Computed values

LiLa2FeO6 [R-3] was studied in evGW0@r²SCAN (remark: not the ground state), where its computed largest energy gap near the Fermi level equals 3.009 eV and its computed E_LUMO − E_HOMO equals 3.009 eV. Within optB88-vdW+U, F substituting for O (5-fold site) in MgLa2TiO6 [C2/m] (1 in 18) is found to have a net spin magnetization integrated over the cell of 1 μB and a maximum site-projected spin moment of 0.312 μB. Within hybrid DFT (HSE06), the Y2Ge3(001) surface [#71] (d_slab = 8.3 Å) (remark: doubtful: it includes the strain energy of another functional's geometry) is found to have a specific surface energy of 1.8 J m-2. Sc4BiSe2 [P21/m] was studied in hybrid DFT (HSE06), where its DOS near E_F (about ±0.4 eV) equals 0.468 states/eV per atom.